Computed values

With r²SCAN, we obtain for an O atom (bonded to 2 In, 1 Ga and 1 Zn; 4.00 Å from the defect) at an O vacancy (charge 0; the missing O was bonded to 2 Ga and 1 Zn; nearest metals Zn at 1.6 Å, Ga at 1.7 Å, Ga at 2.3 Å, Ga at 2.8 Å and Zn at 3.7 Å) in a-InGaZnO (In:Ga:Zn = 1:2:1) (remark: such values missed their lab check; a learned potential made the glass) a C_Q(¹⁷O) of 2.32 MHz and a η_Q of 0.37.

Calculations on a V_N–H complex near the Al₂O₃/Al₀.₂₅Ga₀.₇₅N(0001) interface (d = 1.5 Å into Al₀.₂₅Ga₀.₇₅N, interface 1: Ga-polar Al₀.₂₅Ga₀.₇₅N(0001)/Al₂O₃) with HISS (remark: one site in one model; a metastable level in HSE06; includes a wider rearrangement of the stack; its depth differs with its charge; the same calculation in HSE06 missed its lab check) yield a thermodynamic charge-state transition energy (0/-1) from the valence band top of Al₀.₂₅Ga₀.₇₅N of 4.45 eV and a thermodynamic charge-state transition energy (-1/-2) from the valence band top of Al₀.₂₅Ga₀.₇₅N of 4.20 eV.

Calculations on solute Ge atoms in ruthenium silicide (RuSi) (Pm3̄m, cubic) (chemical potentials bounded by the elemental phases or spontaneous vacancy formation, competing compounds not considered) with PBEsol on r2SCAN geometries (remark: the same calculation in r2SCAN missed its lab check; may not be converged with the cell's size; this route is in doubt) yield an equilibrium activation energy for diffusion by the Ru vacancy mechanism, relative to its most stable site (Ru-rich limit) of 8.54 eV and an equilibrium activation energy for diffusion by the Ru vacancy mechanism, relative to its most stable site (Si-rich limit) of 5.78 eV.

Calculations on InAlP₂(P-4m2):Te_P 1.56%, 3.4×10²⁰ cm⁻³ (chemically ordered alloy, periodic neutral impurities, r2SCAN lattice of the undoped host, spin-orbit coupling neglected) with TASK on r2SCAN geometries (remark: the same calculation in HSE06 missed its lab check; the sampled k-points may miss some valleys) yield a Fermi level position above the VBM of 2.577 eV, an optical effective mass of electrons m*_opt of 0.507 m_0 and a bare plasma frequency ω_p of 0.962 eV.

Calculations on the second reaction intermediate in the oxidation of the Ga–As bond of a Ga(OH)₂(H₂O)-AsH₂ cluster (model of GaAs) by H₂O₂ in water (1 further explicit water, etchant at 1 mol/L, multistep oxidation; at this point: with the bond whole and a new group other than water on the metal) with B3LYP-D4/C-PCM yield a Ga–As(leaving group) distance of 2.499 Å.

With HSE06-D3(BJ)//r2SCAN+rVV10, we obtain for the etch step *InCl2 + Cl2(g) → *InCl2-Cl + Cl (on 1 P), where Cl is shared with In (Cl2 splitting its Cl-Cl bond; once the site has reacted with 2 Cl2) on bare InP(110) (1.47 nm² cell) (remark: not checked against measurements; a barrierless path may exist; a higher saddle may lie on the way; a lower path may exist; the reference surface relaxed to a lower form; the saddle covers only a later part of the step) a forward activation energy, relative to the initial state (IS) of 0.98 eV and a saddle-point energy relative to the separated reactants of -2.56 eV.

Calculations on Zn on Al's site next to Zr on Al's site in wurtzite AlN (P63mc) (in its lowest form at each charge) with HSE (remark: not checked against measurements) yield a lowest principal elastic dipole moment at charge -1 and E_F = E_v (positive sign: defect expands the lattice) of 5.0 eV, a middle eigenvalue of the elastic dipole tensor, charge state -1, E_F at the valence band maximum (positive for lattice expansion) of 24.2 eV and a maximum eigenvalue of the elastic dipole tensor P_ij for q = -1 and E_F = E_VBM (positive = expansive) of 25.9 eV.

Calculations on a free-standing 3 nm thick (111) film of Co (Fm-3m) (15 atomic layers, 300 K, current along [1-21]) with r2SCAN on rescaled PBEsol geometries (remark: not checked against measurements) yield a width-normalised ballistic conductance for a chemical potential shift of -0.2 eV of 42.5 G₀/nm, a width-normalised ballistic conductance for a chemical potential shift of -0.1 eV of 42.3 G₀/nm, a width-normalised ballistic conductance for a chemical potential shift of +0.1 eV of 42.4 G₀/nm and a width-normalised ballistic conductance for a chemical potential shift of +0.2 eV of 43.7 G₀/nm.

Calculations on the loss of one H atom from adsorbed H₂O to the Ir(111) surface, leaving OH* and H*, at a chlorine precoverage of 7.8 atoms per nm² (periodic surface cell of 1.03 square nanometres) with r2SCAN+rVV10//rev-vdW-DF2 (remark: the same calculation in rev-vdW-DF2 missed its lab check on clean surfaces' barriers; the layer rearranges into a higher form than its reference, and a lower one may exist; the search may have missed a lower arrangement of the layer) yield an activation barrier relative to the adsorbed reactant of 1.66 eV, a reverse reaction barrier with respect to separately adsorbed products of 0.36 eV, an apparent activation barrier, referenced to the gas-phase reactant of 0.61 eV and a ΔE_a,app (covered − clean), with gas-phase reference states of 0.45 eV.

With PBEsol ΔSCF on r2SCAN+rVV10 geometries, we obtain for a surface Si atom (bonded to 4 Ni and Si, and to Pt of the adsorbate; 0.1 Å above the adsorbate-free surface's top heavy atom) beside reacted Pt(MeCp)Me3 (split into C2H6Pt (on Ni and Si), C6H7 (on Ni and Si) and CH3 (on Si)) on clean NiSi(010) slab (Miller indices referred to the Pnma cell with b shortest) (adsorbate coverage of 0.89 per nm²) (remark: its lab check passed, but had no case like this; the thin slab distorts; the surface is metastable, as it has a lower form; other products may be lower) a BE(Si 2p3/2) relative to the Fermi edge with single-line experimental calibration of 99.23 eV and an E_B(Si 2p3/2) − E_B(substrate Si 2p3/2) of -0.54 eV.

Calculations on gaseous Cr(CO)5(PF3) (name: pentacarbonyl(trifluorophosphine)chromium) with ωB97M-V without VV10//ωB97X-D3(BJ) (remark: not checked against measurements) yield a mean static electronic polarizability volume α′ of 19.4 Å3.

Calculations on one impact of a neutral 35 eV Ar atom on bare W(110) (incident along the normal, aimed at a point 0.1 Å from the middle of the widest gap between the top atoms, on a line that passes 1.57 Å from W at the top and 1.73 Å from W at the top, slab at 0 K, depths below the host's highest atom, negative above it) with r2SCAN molecular dynamics (remark: one trajectory, not a mean) yield a substrate kinetic energy E_k at 37.9 fs of 7.82 eV, a substrate kinetic energy E_k at 78.5 fs of 13.70 eV, a substrate kinetic energy E_k at 104.1 fs of 11.75 eV, a substrate kinetic energy E_k at 127.6 fs of 8.36 eV, a substrate kinetic energy E_k at 151 fs of 5.39 eV and a substrate kinetic energy E_k at 193.1 fs of 10.49 eV.